crystal	system	functional	Ti 3d share of the extra electron's orbital in the relaxed anion [%]	O 2p share of the extra electron's orbital in the relaxed anion [%]	share of the extra electron's orbital in the relaxed anion that lies outside the free atoms' occupied shells [%]	root-mean-square radius of the extra electron's orbital in the relaxed anion [Å]
gaseous Ti(SiMe3)(OMe)3	name: trimethoxo(trimethylsilyl)titanium	ωB97M-V//ωB97X-D3(BJ)	84	5	8	1.2